Calculated properties

Task: estimate the r2SCAN with HSE06 band edges result for the point defect Cr_Hf in o-HfO2 [Pca21, no. 29] (remark: such peaks were too low in GaN; this method missed its lab check on levels).
Answer: emission peak energy for radiative electron capture in charge state 0 2.93 eV